- Si$_2$GeO$_6$ (#21), under uniaxial strain of +2% in the [100] direction, other dimensions fixed: GGA-PBEsol electron effective mass 0.53 m₀
- magnesium cobaltite (#59), biaxially strained by -2.4% in the (100) plane: r2SCAN+rVV10 electron effective mass 1.17 m₀